Calculated properties

ZnTe (F-43m), (110) surface, 10.6 Å film
functional: DFT-r2SCAN
remark: doubtful: it includes the strain energy of another functional's geometry
surface energy: 0.32 J/m²
experiment: surface energy = 0.56 J/m² ((110) face, fracture energy, fracture experiments)